At the hybrid DFT (HSE06) level, Cs6H4IBr (space group C2/m) (remark: doubtful: it includes the strain energy of another functional's geometry) shows a mixing energy relative to Cs3H2Br and Cs3H2I in the P-3m1 structure of 2.479 meV per atom.